DFT results

According to DFT (PBEsol), LaRu2SiAs [I4mm] (at 4 GPa) (remark: without LO-TO splitting) has a highest zone-center phonon of 390 cm-1.

At the SevenNet-l3i5 (machine-learned potential) level, intermetallic LaTiRh2Zn [#119] shows a formation energy of -0.70 eV/atom.

According to DFT (PBEsol), Ga3AlN2P2 [R3m] (remark: without LO-TO splitting) has a highest zone-center phonon of 668 cm-1.

According to r2SCAN+D3(BJ), TeS2 [#5] (+2.4% (100) biaxial strain) has an energy relative to the unstrained cell of 4.757 meV/atom and a mean in-plane stress, positive in tension of 1.199 GPa.